Relaxed structures from a DFT study of an As vacancy near the interface of pseudomorphic Al0.25Ga0.75As on GaAs(001)

They can include metastable forms and reference structures, such as a clean host or a free molecule. Learned potentials proposed many of the starting structures, and made any amorphous part.

A periodic cell (Al12As95Ga84, charge +2, net moment 1 μB), relaxed in r2SCAN:
191
Lattice="11.3359 0 0 0 11.3359 0 0 0 34.0223" pbc="T T T"
As 1.42 1.416 0.695
As 7.087 1.416 0.696
As 4.257 4.253 0.696
As 9.925 4.253 0.696
As 1.42 7.084 0.695
As 7.088 7.084 0.695
As 4.257 9.921 0.696
As 9.925 9.921 0.695
Ga 0.002 2.83 2.122
Ga 5.669 2.83 2.122
Ga 2.835 5.663 2.123
Ga 8.503 5.664 2.122
Ga 0.001 8.498 2.122
Ga 5.669 8.498 2.122
Ga 2.835 11.333 2.122
Ga 8.503 11.332 2.122
As 4.255 1.407 3.538
As 9.925 1.407 3.537
As 1.421 4.24 3.539
As 7.088 4.243 3.536
As 4.256 7.075 3.536
As 9.923 7.076 3.537
As 1.42 9.911 3.536
As 7.089 9.91 3.537
Ga 2.835 2.818 4.966
Ga 8.504 2.821 4.958
Ga 0.001 5.654 4.961
Ga 5.67 5.654 4.962
Ga 2.835 8.489 4.958
Ga 8.503 8.488 4.963
Ga 0.001 11.322 4.963
Ga 5.669 11.322 4.961
As 1.421 1.394 6.383
As 7.09 1.399 6.373
As 4.257 4.232 6.378
As 9.921 4.232 6.375
As 1.422 7.067 6.373
As 7.089 7.065 6.38
As 4.255 9.898 6.375
As 9.924 9.9 6.377
Ga 5.674 2.811 7.8
Ga 11.335 2.812 7.8
Ga 2.835 5.647 7.797
Ga 8.502 5.642 7.803
Ga 0.003 8.478 7.799
Ga 5.666 8.477 7.801
Ga 2.837 11.304 7.805
Ga 8.503 11.315 7.796
As 4.256 1.39 9.211
As 9.918 1.391 9.216
As 1.42 4.228 9.211
As 7.09 4.22 9.224
As 4.253 7.054 9.219
As 9.926 7.056 9.214
As 1.427 9.874 9.225
As 7.087 9.895 9.21
Ga 2.839 2.809 10.629
Ga 8.504 2.801 10.65
Ga 0.002 5.635 10.638
Ga 5.664 5.632 10.641
Ga 8.499 8.469 10.623
Ga 0.009 11.308 10.622
Ga 5.666 11.303 10.631
Ga 2.833 8.446 10.66
As 1.42 1.393 12.039
As 7.088 7.05 12.043
As 9.93 9.884 12.03
As 7.065 1.391 12.061
As 4.246 4.213 12.062
As 9.934 4.216 12.063
As 1.434 6.997 12.092
As 4.251 9.886 12.051
Ga 2.859 0.007 13.45
Ga 11.327 8.443 13.438
Ga 8.492 11.285 13.431
Ga 0.053 2.83 13.48
Ga 5.64 2.805 13.499
Ga 8.504 5.635 13.46
Ga 5.664 8.457 13.456
Ga 2.827 5.546 13.56
As 1.459 9.872 14.84
As 4.225 1.386 14.933
As 9.896 1.433 14.85
As 7.083 4.227 14.88
As 9.938 7.033 14.878
As 4.243 7.05 14.884
As 7.106 9.867 14.855
As 1.474 4.059 15.052
Ga 11.092 11.064 16.031
Ga 5.689 11.284 16.247
Ga 8.463 2.802 16.315
Ga 0.055 5.632 16.278
Ga 5.638 5.618 16.291
Ga 8.488 8.436 16.276
Ga 2.86 8.481 16.317
Ga 2.764 2.463 16.663
As 7.037 1.414 17.703
As 4.22 4.199 17.715
As 9.897 4.274 17.672
As 1.413 7.087 17.705
As 7.039 7.078 17.7
As 9.883 9.885 17.729
As 4.231 9.972 17.685
Ga 2.78 0.372 18.762
Ga 8.463 0.027 19.096
Ga 2.863 5.691 19.095
Ga 8.494 5.722 19.139
Ga 0.054 8.546 19.137
Ga 5.644 8.546 19.119
Ga 5.68 2.884 19.158
Ga 11.132 3.079 19.349
As 1.483 10.116 20.358
As 9.893 1.409 20.545
As 4.222 1.451 20.487
As 7.105 4.294 20.55
As 4.243 7.122 20.527
As 9.935 7.136 20.528
As 7.086 9.936 20.53
As 1.463 4.299 20.565
Al 0.046 0.016 21.918
Al 5.644 0.028 21.91
Ga 2.831 8.626 21.865
Ga 2.859 2.836 21.977
Ga 8.491 2.881 21.989
Al 5.667 5.711 21.951
Al 11.333 5.726 21.964
Ga 8.508 8.534 21.964
As 7.062 1.435 23.349
As 1.432 7.173 23.316
As 4.252 9.963 23.35
As 9.941 9.963 23.343
As 1.413 1.44 23.368
As 4.259 4.292 23.363
As 9.935 4.29 23.373
As 7.086 7.115 23.366
Ga 2.836 0.029 24.788
Ga 8.506 0.031 24.769
Ga 0.007 2.864 24.794
Ga 5.668 2.866 24.788
Ga 2.835 5.728 24.758
Ga 8.502 5.7 24.793
Ga 0.004 8.539 24.778
Ga 5.665 8.536 24.778
As 4.252 1.446 26.2
As 9.916 1.446 26.196
As 1.427 4.296 26.185
As 7.09 4.274 26.202
As 4.252 7.12 26.196
As 9.925 7.119 26.195
As 1.422 9.944 26.202
As 7.092 9.948 26.189
Al 5.673 0.024 27.613
Al 11.335 0.024 27.613
Ga 2.836 2.869 27.619
Ga 8.503 2.856 27.63
Al 0.003 5.695 27.613
Al 5.667 5.693 27.612
Ga 2.835 8.526 27.629
Ga 8.503 8.529 27.622
As 1.416 1.439 29.028
As 7.085 1.432 29.037
As 4.259 4.276 29.036
As 9.928 4.275 29.034
As 1.418 7.101 29.037
As 7.085 7.103 29.032
As 4.261 9.943 29.034
As 9.925 9.943 29.035
Ga 2.835 0.019 30.455
Ga 8.503 0.015 30.462
Ga 5.669 2.85 30.46
Ga 0.002 2.851 30.459
Ga 2.835 5.684 30.462
Ga 8.503 5.684 30.458
Ga 0.001 8.518 30.46
Ga 5.67 8.517 30.46
As 4.253 1.429 31.877
As 9.922 1.429 31.878
As 1.422 4.261 31.879
As 7.091 4.261 31.877
As 4.255 7.097 31.878
As 9.922 7.097 31.877
As 1.423 9.931 31.875
As 7.09 9.928 31.879
Al 0.002 0.007 33.297
Al 5.668 0.006 33.297
Ga 2.835 2.84 33.305
Ga 8.503 2.841 33.305
Al 0.001 5.674 33.297
Al 5.669 5.674 33.297
Ga 2.835 8.509 33.304
Ga 8.503 8.508 33.305

A periodic cell (Al12As95Ga84, charge +2, net moment 1 μB), relaxed in r2SCAN:
191
Lattice="11.3359 0 0 0 11.3359 0 0 0 34.0223" pbc="T T T"
As 1.415 1.416 0.694
As 7.083 1.416 0.696
As 4.252 4.253 0.695
As 9.92 4.254 0.694
As 1.415 7.084 0.696
As 7.083 7.084 0.694
As 4.253 9.921 0.694
As 9.921 9.922 0.695
Ga 2.834 0 2.118
Ga 8.502 0.001 2.12
Ga -0.001 2.835 2.118
Ga 5.666 2.834 2.12
Ga 2.833 5.667 2.12
Ga 8.501 5.669 2.119
Ga 0 8.503 2.12
Ga 5.668 8.502 2.119
As 4.249 1.416 3.533
As 9.921 1.418 3.533
As 1.415 4.25 3.533
As 7.084 4.253 3.532
As 4.252 7.085 3.532
As 9.918 7.085 3.532
As 1.417 9.922 3.533
As 7.084 9.919 3.532
Ga 0.003 0.004 4.959
Ga 5.668 0 4.957
Ga 2.83 2.831 4.958
Ga 8.501 2.835 4.955
Ga 5.668 5.669 4.958
Ga 11.335 5.669 4.957
Ga 2.834 8.502 4.955
Ga 8.501 8.502 4.957
As 1.417 1.418 6.382
As 7.085 1.417 6.367
As 4.248 4.249 6.366
As 9.917 4.253 6.37
As 1.417 7.086 6.367
As 7.085 7.085 6.372
As 4.252 9.918 6.37
As 9.921 9.922 6.367
Ga 8.505 0.003 7.79
Ga 5.664 2.832 7.79
Ga 11.33 2.84 7.802
Ga 2.831 5.665 7.79
Ga 8.502 5.668 7.797
Ga 0.002 8.505 7.79
Ga 5.667 8.502 7.797
Ga 2.84 11.331 7.802
As 4.259 1.414 9.212
As 9.91 1.421 9.212
As 7.077 4.249 9.203
As 1.413 4.26 9.212
As 4.248 7.078 9.203
As 9.921 7.093 9.203
As 1.42 9.911 9.212
As 7.092 9.922 9.203
Ga 0.007 0.008 10.623
Ga 5.687 0.001 10.634
Ga 2.826 2.827 10.623
Ga 8.482 2.834 10.634
Ga 0 5.688 10.634
Ga 5.663 5.664 10.628
Ga 2.833 8.483 10.634
Ga 8.506 8.506 10.628
As 1.416 1.417 12.042
As 4.242 4.243 12.037
As 9.899 4.271 12.021
As 7.084 7.085 12.035
As 4.27 9.9 12.021
As 9.927 9.928 12.037
As 7.085 1.417 12.078
As 1.417 7.085 12.078
Ga 11.309 2.861 13.424
Ga 2.86 11.31 13.424
Ga 8.538 0 13.483
Ga 5.632 2.835 13.482
Ga 2.834 5.632 13.483
Ga 8.492 5.677 13.46
Ga -0.001 8.539 13.483
Ga 5.677 8.493 13.46
As 4.195 1.399 14.889
As 9.974 1.436 14.89
As 1.398 4.196 14.889
As 7.073 4.247 14.87
As 4.246 7.074 14.87
As 9.922 7.098 14.87
As 7.097 9.923 14.87
As 1.436 9.975 14.89
Ga 5.678 0.022 16.255
Ga 0.35 0.351 16.349
Ga 2.485 2.486 16.349
Ga 8.489 2.811 16.258
Ga 5.603 5.604 16.29
Ga 0.021 5.679 16.255
Ga 2.81 8.49 16.258
Ga 8.568 8.569 16.293
As 4.103 4.104 17.625
As 10.071 10.072 17.626
As 7.082 1.414 17.692
As 9.888 4.282 17.652
As 1.414 7.083 17.692
As 7.083 7.084 17.656
As 4.281 9.889 17.651
Ga 5.645 2.856 19.058
Ga 2.855 5.646 19.058
Ga 8.472 5.698 19.12
Ga 5.697 8.473 19.12
Ga 11.313 8.525 19.058
Ga 8.524 11.314 19.058
Ga 11.115 3.051 19.305
Ga 3.05 11.116 19.304
As 9.896 1.387 20.538
As 4.26 1.454 20.536
As 7.066 4.247 20.509
As 1.453 4.261 20.536
As 4.247 7.066 20.509
As 9.918 7.108 20.509
As 1.387 9.897 20.538
As 7.108 9.919 20.509
Al 5.666 5.667 21.94
Al 11.322 5.688 21.939
Al 5.687 11.322 21.938
Al 0.012 0.013 21.971
Ga 2.82 2.821 21.997
Ga 8.476 2.854 21.962
Ga 2.853 8.477 21.962
Ga 8.502 8.503 21.955
As 1.41 1.411 23.393
As 7.078 1.412 23.364
As 4.256 4.257 23.366
As 9.918 4.264 23.356
As 1.411 7.079 23.364
As 7.08 7.081 23.358
As 4.263 9.919 23.356
As 9.923 9.924 23.362
Ga 5.666 2.835 24.794
Ga 11.325 2.845 24.797
Ga 2.834 5.667 24.794
Ga 8.497 5.673 24.789
Ga 5.672 8.498 24.788
Ga 11.334 8.505 24.792
Ga 2.844 11.325 24.797
Ga 8.504 11.335 24.791
As 4.252 1.416 26.207
As 9.913 1.422 26.206
As 1.415 4.252 26.206
As 7.087 4.25 26.203
As 4.25 7.088 26.203
As 9.916 7.088 26.203
As 1.421 9.914 26.206
As 7.087 9.917 26.203
Al 0 0.001 27.617
Ga 2.832 2.833 27.632
Ga 8.499 2.836 27.635
Al 5.667 5.668 27.619
Al 11.334 5.671 27.622
Ga 2.835 8.499 27.635
Ga 8.502 8.503 27.632
Al 5.67 11.335 27.622
As 1.412 1.413 29.039
As 7.08 1.414 29.042
As 4.254 4.255 29.038
As 9.922 4.256 29.04
As 1.413 7.082 29.042
As 7.081 7.082 29.039
As 4.255 9.922 29.04
As 9.923 9.924 29.038
Ga 2.834 0 30.463
Ga 8.503 0.001 30.463
Ga -0.001 2.835 30.463
Ga 5.666 2.834 30.463
Ga 2.833 5.667 30.463
Ga 8.501 5.669 30.464
Ga 0 8.504 30.463
Ga 5.668 8.502 30.464
As 4.249 1.418 31.88
As 9.918 1.419 31.88
As 1.417 4.25 31.88
As 7.085 4.25 31.879
As 4.25 7.086 31.879
As 9.918 7.087 31.88
As 1.418 9.918 31.88
As 7.086 9.918 31.88
Al 0 0.001 33.297
Al 5.668 0.001 33.297
Ga 2.833 2.834 33.305
Ga 8.501 2.835 33.305
Al -0.001 5.669 33.297
Al 5.667 5.668 33.297
Ga 2.834 8.502 33.305
Ga 8.502 8.503 33.305

A periodic cell (Al12As95Ga84, net moment 1 μB), relaxed in r2SCAN:
191
Lattice="11.3359 0 0 0 11.3359 0 0 0 34.0223" pbc="T T T"
As 1.418 1.411 0.699
As 7.086 1.411 0.699
As 4.257 4.25 0.698
As 9.926 4.25 0.699
As 1.418 7.079 0.699
As 7.086 7.079 0.699
As 4.257 9.918 0.699
As 9.926 9.918 0.698
Ga 0.007 2.831 2.124
Ga 5.675 2.831 2.123
Ga 2.841 5.665 2.123
Ga 8.509 5.665 2.123
Ga 0.007 8.5 2.123
Ga 5.675 8.499 2.123
Ga 2.841 11.333 2.123
Ga 8.51 11.333 2.124
As 4.263 1.41 3.542
As 9.933 1.409 3.545
As 1.429 4.244 3.543
As 7.096 4.246 3.542
As 4.264 7.077 3.543
As 9.931 7.078 3.542
As 1.429 9.913 3.543
As 7.097 9.912 3.542
Ga 2.85 2.827 4.964
Ga 8.517 2.829 4.963
Ga 0.015 5.662 4.962
Ga 5.684 5.662 4.966
Ga 2.849 8.496 4.962
Ga 8.517 8.495 4.964
Ga 0.019 11.33 4.968
Ga 5.684 11.33 4.962
As 1.443 1.406 6.39
As 7.105 1.407 6.381
As 4.272 4.24 6.384
As 9.938 4.243 6.382
As 1.436 7.075 6.381
As 7.106 7.075 6.387
As 4.273 9.909 6.381
As 9.94 9.908 6.383
Ga 0.022 2.827 7.804
Ga 5.692 2.822 7.805
Ga 2.855 5.658 7.801
Ga 8.526 5.658 7.809
Ga 0.024 8.491 7.805
Ga 5.69 8.495 7.805
Ga 2.867 11.323 7.812
Ga 8.526 11.328 7.801
As 4.293 1.4 9.234
As 9.945 1.406 9.22
As 1.443 4.24 9.224
As 7.114 4.234 9.226
As 4.274 7.072 9.219
As 9.95 7.07 9.229
As 1.445 9.903 9.225
As 7.115 9.909 9.223
Ga 2.859 2.814 10.638
Ga 5.692 5.654 10.635
Ga 2.861 8.482 10.649
Ga 8.534 8.495 10.642
Ga 0.034 11.329 10.639
Ga 8.534 2.818 10.651
Ga 0.033 5.654 10.656
Ga 5.724 11.327 10.665
As 4.28 4.228 12.049
As 7.117 7.068 12.046
As 1.442 1.407 12.063
As 7.158 1.396 12.105
As 9.959 4.223 12.074
As 1.45 7.065 12.085
As 4.281 9.909 12.054
As 9.958 9.914 12.059
Ga 0.033 2.808 13.517
Ga 5.693 2.82 13.474
Ga 2.862 5.613 13.493
Ga 8.533 5.65 13.463
Ga 0.029 8.508 13.486
Ga 5.703 8.49 13.457
Ga 2.864 11.323 13.474
Ga 8.617 11.332 13.547
As 4.261 1.413 14.891
As 7.127 4.224 14.882
As 4.294 7.05 14.86
As 9.945 7.072 14.88
As 1.453 9.925 14.908
As 7.125 9.907 14.872
As 10.094 1.361 15.037
As 1.468 4.178 14.951
Ga 8.526 2.771 16.285
Ga 5.701 5.649 16.283
Ga 0.056 5.672 16.277
Ga 2.882 8.476 16.252
Ga 8.531 8.5 16.29
Ga 5.679 11.311 16.261
Ga 2.821 2.694 16.459
Ga 0.303 0.01 16.608
As 7.058 1.415 17.699
As 4.266 4.26 17.698
As 9.893 4.286 17.662
As 1.415 7.116 17.699
As 7.062 7.12 17.692
As 9.936 9.918 17.711
As 4.192 9.972 17.664
Ga 2.434 0.195 18.596
Ga 5.618 2.82 19.129
Ga 2.845 5.699 19.07
Ga 8.451 5.696 19.13
Ga 11.309 8.507 19.146
Ga 5.613 8.551 19.103
Ga 8.471 11.318 19.076
Ga 11.106 3.062 19.33
As 4.058 1.363 20.342
As 1.42 10.011 20.416
As 9.872 1.392 20.542
As 7.053 4.246 20.527
As 1.445 4.287 20.54
As 4.228 7.11 20.523
As 9.885 7.086 20.543
As 7.052 9.936 20.523
Al 5.548 0.029 21.833
Ga 2.838 2.79 21.917
Al 5.642 5.681 21.933
Ga 2.802 8.573 21.885
Al 0.011 11.323 21.921
Ga 8.454 2.855 21.97
Al 11.305 5.688 21.956
Ga 8.466 8.516 21.951
As 7 1.405 23.308
As 4.224 4.253 23.335
As 1.399 7.126 23.328
As 4.225 9.946 23.337
As 9.899 9.938 23.344
As 1.39 1.421 23.354
As 9.903 4.258 23.367
As 7.054 7.089 23.36
Ga 8.453 0.01 24.745
Ga 2.81 0.01 24.773
Ga 5.64 2.844 24.765
Ga 11.317 2.835 24.783
Ga 2.808 5.684 24.75
Ga 8.479 5.679 24.782
Ga 5.638 8.519 24.764
Ga 11.311 8.516 24.77
As 4.23 1.426 26.194
As 9.88 1.419 26.18
As 1.401 4.264 26.187
As 7.063 4.252 26.192
As 4.226 7.093 26.183
As 9.901 7.096 26.195
As 1.398 9.925 26.194
As 7.062 9.926 26.188
Al 5.65 0.009 27.608
Al 11.309 0.007 27.601
Ga 2.818 2.846 27.617
Ga 8.483 2.839 27.619
Al 5.648 5.676 27.602
Al 11.321 5.676 27.608
Ga 2.816 8.506 27.618
Ga 8.483 8.512 27.617
As 1.395 1.419 29.025
As 7.068 1.416 29.035
As 4.243 4.261 29.033
As 9.91 4.258 29.03
As 1.401 7.084 29.035
As 7.067 7.085 29.029
As 4.242 9.925 29.031
As 9.909 9.927 29.034
Ga 2.821 0.005 30.451
Ga 8.492 0.004 30.459
Ga 5.658 2.839 30.457
Ga 11.326 2.838 30.455
Ga 2.825 5.672 30.459
Ga 8.492 5.672 30.454
Ga 5.658 8.506 30.456
Ga 11.326 8.506 30.457
As 4.243 1.417 31.876
As 9.914 1.418 31.879
As 1.413 4.25 31.879
As 7.081 4.251 31.879
As 4.246 7.086 31.88
As 9.913 7.085 31.878
As 1.413 9.919 31.878
As 7.08 9.918 31.879
Al 5.665 0.001 33.295
Al 11.335 0.001 33.296
Ga 2.832 2.834 33.304
Ga 8.501 2.835 33.305
Al 5.667 5.669 33.297
Al 11.334 5.669 33.296
Ga 2.833 8.504 33.304
Ga 8.5 8.502 33.305

A periodic cell (Al12As95Ga84, charge -1), relaxed in r2SCAN:
191
Lattice="11.3359 0 0 0 11.3359 0 0 0 34.0223" pbc="T T T"
As 1.409 1.41 0.698
As 7.076 1.41 0.698
As 4.247 4.249 0.696
As 9.916 4.25 0.698
As 1.409 7.078 0.698
As 7.077 7.079 0.698
As 4.249 9.918 0.698
As 9.916 9.918 0.698
Ga 2.835 0.003 2.123
Ga 8.504 0.003 2.123
Ga 0.001 2.837 2.123
Ga 5.668 2.837 2.123
Ga 2.836 5.67 2.123
Ga 8.503 5.672 2.123
Ga 0.002 8.506 2.123
Ga 5.67 8.505 2.123
As 4.254 1.422 3.542
As 9.923 1.422 3.544
As 1.42 4.256 3.542
As 7.087 4.258 3.542
As 4.255 7.089 3.542
As 9.923 7.091 3.542
As 1.42 9.926 3.544
As 7.089 9.925 3.542
Ga 0.011 0.014 4.971
Ga 5.678 0.012 4.965
Ga 2.843 2.845 4.967
Ga 8.511 2.847 4.966
Ga 0.01 5.68 4.965
Ga 5.678 5.681 4.969
Ga 2.845 8.513 4.966
Ga 8.514 8.516 4.967
As 1.43 1.433 6.391
As 7.096 1.431 6.382
As 4.261 4.264 6.384
As 9.929 4.268 6.383
As 1.429 7.098 6.382
As 7.099 7.101 6.386
As 4.266 9.931 6.383
As 9.932 9.934 6.387
Ga 2.857 0.016 7.812
Ga 8.519 0.025 7.811
Ga 0.013 2.86 7.812
Ga 5.684 2.852 7.809
Ga 2.849 5.687 7.809
Ga 8.524 5.694 7.813
Ga 0.022 8.522 7.811
Ga 5.691 8.526 7.813
As 4.277 1.432 9.229
As 9.937 1.443 9.226
As 1.429 4.282 9.23
As 7.105 4.273 9.219
As 4.27 7.108 9.22
As 9.942 7.114 9.232
As 1.44 9.94 9.226
As 7.111 9.945 9.232
Ga 2.838 2.841 10.641
Ga 5.695 5.698 10.64
Ga 0.023 0.025 10.653
Ga 5.707 0.031 10.668
Ga 8.528 2.873 10.653
Ga 0.028 5.712 10.669
Ga 2.869 8.532 10.654
Ga 8.545 8.548 10.667
As 4.264 4.267 12.032
As 1.433 1.436 12.07
As 7.151 1.435 12.083
As 9.951 4.282 12.071
As 7.115 7.119 12.05
As 1.431 7.157 12.085
As 4.279 9.954 12.072
As 9.96 9.964 12.09
Ga 5.707 2.871 13.443
Ga 2.868 5.711 13.443
Ga 11.286 2.785 13.509
Ga 8.539 5.719 13.48
Ga 5.716 8.541 13.481
Ga 2.783 11.292 13.51
Ga 8.637 0.099 13.57
Ga 0.093 8.643 13.573
As 4.295 1.385 14.853
As 1.382 4.298 14.851
As 7.103 4.284 14.861
As 4.281 7.106 14.862
As 9.97 7.15 14.88
As 7.148 9.972 14.88
As 10.106 1.368 15.086
As 1.369 10.112 15.091
Ga 3.128 3.132 16.01
Ga 8.544 2.843 16.227
Ga 2.842 8.546 16.23
Ga 5.738 5.741 16.276
Ga 11.33 5.722 16.336
Ga 8.623 8.625 16.313
Ga 5.721 11.332 16.337
Ga 0.518 0.501 17.398
As 7.13 1.432 17.707
As 4.309 4.311 17.73
As 9.87 4.298 17.675
As 1.431 7.13 17.707
As 7.154 7.152 17.692
As 4.301 9.868 17.678
As 10.054 10.053 17.784
Ga 11.232 2.588 18.788
Ga 2.591 11.221 18.798
Ga 5.641 2.758 19.119
Ga 2.759 5.642 19.12
Ga 8.47 5.661 19.113
Ga 5.664 8.468 19.115
Ga 11.305 8.487 19.169
Ga 8.489 11.306 19.169
As 4.085 1.312 20.362
As 1.313 4.086 20.362
As 7.047 4.221 20.52
As 4.222 7.046 20.521
As 9.885 7.043 20.549
As 7.045 9.886 20.548
As 9.888 1.422 20.55
As 1.421 9.881 20.556
Ga 2.778 2.778 21.838
Al 5.631 5.63 21.932
Al 11.318 5.553 21.856
Al 5.554 11.317 21.856
Al 11.311 11.31 21.919
Ga 8.458 2.807 21.953
Ga 2.809 8.454 21.957
Ga 8.472 8.472 21.956
As 1.389 1.389 23.342
As 6.998 1.371 23.317
As 4.195 4.194 23.311
As 1.371 6.995 23.319
As 9.895 4.221 23.355
As 7.046 7.046 23.361
As 4.222 9.894 23.356
As 9.897 9.897 23.353
Ga 5.617 2.799 24.748
Ga 2.799 5.616 24.749
Ga 11.309 8.447 24.742
Ga 8.448 11.308 24.742
Ga 11.31 2.798 24.762
Ga 8.479 5.639 24.769
Ga 5.64 8.478 24.769
Ga 2.799 11.31 24.762
As 4.217 1.389 26.197
As 9.876 1.386 26.177
As 1.389 4.216 26.197
As 7.049 4.215 26.178
As 4.215 7.049 26.178
As 9.893 7.058 26.196
As 1.386 9.876 26.177
As 7.058 9.893 26.196
Ga 2.808 2.808 27.617
Ga 8.473 2.809 27.603
Al 5.643 5.643 27.593
Al 11.315 5.643 27.605
Ga 2.809 8.473 27.603
Ga 8.482 8.482 27.612
Al 5.643 11.315 27.604
Al 11.304 11.304 27.585
As 1.383 1.384 29.023
As 7.059 1.393 29.033
As 4.234 4.234 29.031
As 9.897 4.231 29.027
As 1.392 7.06 29.033
As 7.058 7.058 29.026
As 4.231 9.898 29.027
As 9.902 9.903 29.034
Ga 11.317 2.815 30.447
Ga 8.485 5.652 30.449
Ga 5.652 8.485 30.449
Ga 2.814 11.317 30.447
Ga 5.652 2.82 30.452
Ga 2.819 5.653 30.452
Ga 11.321 8.487 30.453
Ga 8.486 11.322 30.453
As 4.234 1.403 31.874
As 9.904 1.405 31.88
As 1.402 4.235 31.874
As 7.072 4.238 31.878
As 4.237 7.073 31.878
As 9.903 7.072 31.877
As 1.404 9.905 31.88
As 7.071 9.904 31.877
Ga 2.825 2.827 33.299
Ga 8.494 2.829 33.303
Al 5.661 5.662 33.295
Al 11.329 5.661 33.292
Ga 2.828 8.495 33.303
Ga 8.495 8.496 33.301
Al 5.66 11.33 33.292
Al 11.329 11.33 33.295

A periodic cell (Al12As95Ga84, charge -3), relaxed in r2SCAN:
191
Lattice="11.3359 0 0 0 11.3359 0 0 0 34.0223" pbc="T T T"
As 1.412 1.423 0.699
As 7.08 1.422 0.699
As 4.251 4.262 0.7
As 9.919 4.263 0.698
As 1.412 7.09 0.699
As 7.08 7.09 0.698
As 4.252 9.93 0.698
As 9.92 9.931 0.698
Ga 2.827 0.003 2.126
Ga 8.495 0.003 2.126
Ga 5.66 2.836 2.128
Ga 11.328 2.838 2.126
Ga 2.825 5.671 2.128
Ga 8.494 5.671 2.127
Ga 5.661 8.505 2.127
Ga 11.329 8.505 2.127
As 4.242 1.416 3.541
As 9.91 1.419 3.538
As 1.406 4.253 3.541
As 7.075 4.253 3.539
As 4.242 7.086 3.539
As 9.91 7.087 3.54
As 1.409 9.921 3.538
As 7.076 9.921 3.539
Ga 2.818 2.829 4.97
Ga 8.488 2.831 4.97
Ga 5.652 5.663 4.969
Ga 11.321 5.666 4.973
Ga 2.82 8.498 4.97
Ga 8.488 8.499 4.971
Ga 5.655 11.331 4.973
Ga 11.323 11.333 4.966
As 1.398 1.41 6.377
As 7.071 1.413 6.38
As 4.234 4.244 6.375
As 9.901 4.247 6.38
As 1.402 7.082 6.379
As 7.068 7.079 6.375
As 4.236 9.912 6.38
As 9.906 9.917 6.375
Ga 5.643 2.822 7.815
Ga 11.314 2.825 7.816
Ga 2.812 5.654 7.815
Ga 8.475 5.658 7.816
Ga 5.647 8.486 7.816
Ga 11.319 8.5 7.815
Ga 2.814 11.326 7.815
Ga 8.489 11.33 7.815
As 4.222 1.408 9.217
As 9.897 1.412 9.225
As 1.397 4.233 9.217
As 7.052 4.242 9.219
As 4.231 7.062 9.219
As 9.898 7.077 9.208
As 1.401 9.908 9.224
As 7.066 9.908 9.209
Ga 11.304 5.65 10.647
Ga 8.479 8.49 10.65
Ga 5.639 11.315 10.647
Ga 0.001 0.012 10.666
Ga 2.808 2.819 10.678
Ga 8.46 2.821 10.664
Ga 5.621 5.632 10.681
Ga 2.81 8.472 10.662
As 9.884 4.241 12.046
As 7.056 7.067 12.047
As 4.23 9.895 12.046
As 9.903 9.915 12.034
As 1.402 1.414 12.09
As 7.019 1.414 12.053
As 4.211 4.224 12.099
As 1.402 7.033 12.051
Ga 8.468 0.004 13.448
Ga 11.327 8.479 13.447
Ga 2.902 0.029 13.527
Ga 0.019 2.914 13.528
Ga 8.46 5.645 13.491
Ga 5.634 8.471 13.491
Ga 5.552 2.733 13.577
Ga 2.72 5.567 13.573
As 9.883 1.422 14.823
As 1.411 9.893 14.823
As 7.028 4.229 14.888
As 4.218 7.038 14.887
As 9.895 7.087 14.86
As 7.078 9.906 14.86
As 4.07 1.496 15.062
As 1.489 4.083 15.059
Ga 5.631 0.037 16.206
Ga 0.048 0.059 16.212
Ga 0.028 5.641 16.205
Ga 8.497 2.838 16.29
Ga 2.827 8.507 16.29
Ga 8.492 8.502 16.294
Ga 5.563 5.574 16.376
As 4.066 4.077 17.585
As 9.94 9.95 17.649
As 7.061 1.426 17.692
As 9.895 4.324 17.681
As 1.415 7.072 17.691
As 7.056 7.067 17.677
As 4.312 9.906 17.682
Ga 1.342 1.352 17.763
Ga 2.942 0.091 19.017
Ga 5.629 2.933 19.042
Ga 0.082 2.955 19.016
Ga 2.922 5.64 19.042
Ga 8.534 0.043 19.072
Ga 8.495 5.709 19.093
Ga 0.032 8.545 19.072
Ga 5.698 8.506 19.094
As 4.324 1.452 20.547
As 9.97 1.487 20.479
As 1.441 4.335 20.547
As 7.1 4.273 20.524
As 4.263 7.11 20.524
As 9.94 7.126 20.515
As 1.477 9.979 20.48
As 7.116 9.951 20.515
Al 0.029 0.039 21.876
Al 5.712 0.037 21.934
Ga 2.85 2.86 21.895
Ga 8.533 2.856 21.907
Al 0.026 5.723 21.934
Al 5.685 5.695 21.917
Ga 2.845 8.542 21.907
Ga 8.526 8.537 21.922
As 1.432 1.443 23.346
As 9.954 9.965 23.344
As 7.121 1.446 23.373
As 4.268 4.279 23.355
As 9.942 4.287 23.353
As 1.435 7.132 23.374
As 7.101 7.112 23.357
As 4.276 9.953 23.353
Ga 2.852 0.032 24.753
Ga 8.536 0.029 24.766
Ga 0.021 2.862 24.753
Ga 5.686 2.863 24.76
Ga 2.852 5.696 24.76
Ga 8.52 5.693 24.76
Ga 0.019 8.546 24.767
Ga 5.683 8.53 24.76
As 4.266 1.445 26.2
As 9.944 1.447 26.207
As 1.434 4.277 26.201
As 7.101 4.278 26.203
As 4.267 7.112 26.203
As 9.935 7.116 26.198
As 7.106 9.945 26.198
As 1.437 9.955 26.207
Al 0.017 0.027 27.613
Al 5.681 0.022 27.602
Ga 2.847 2.857 27.611
Ga 8.515 2.857 27.611
Al 0.011 5.692 27.602
Al 5.68 5.691 27.607
Ga 2.846 8.526 27.611
Ga 8.513 8.524 27.611
As 1.427 1.438 29.045
As 7.092 1.434 29.038
As 4.265 4.276 29.041
As 9.933 4.277 29.039
As 1.424 7.103 29.038
As 7.092 7.103 29.041
As 4.267 9.944 29.039
As 9.933 9.944 29.039
Ga 2.843 0.017 30.456
Ga 8.508 0.017 30.454
Ga 5.674 2.85 30.455
Ga 0.006 2.853 30.456
Ga 2.839 5.685 30.455
Ga 8.508 5.685 30.456
Ga 0.006 8.519 30.454
Ga 5.674 8.519 30.456
As 4.256 1.433 31.885
As 9.922 1.433 31.883
As 1.422 4.267 31.885
As 7.09 4.265 31.883
As 4.254 7.101 31.883
As 9.923 7.101 31.883
As 1.423 9.933 31.883
As 7.09 9.934 31.883
Al -0.001 0.01 33.297
Al 5.668 0.01 33.298
Ga 2.833 2.844 33.306
Ga 8.501 2.844 33.306
Al -0.001 5.679 33.298
Al 5.667 5.677 33.298
Ga 2.833 8.512 33.306
Ga 8.501 8.512 33.306
